DFT results

When Cd6S3Se2Te [R3m] is calculated with PET-OMat-S (machine-learned potential), the elastic constant C44 is 12.90 GPa, the isotropic Poisson ratio (VRH) is 0.349, the polycrystalline longitudinal sound velocity is 3.628 km/s, the shear sound speed (polycrystalline) is 1.748 km/s and the Debye temperature ΘD from the average sound velocity is 190.5 K.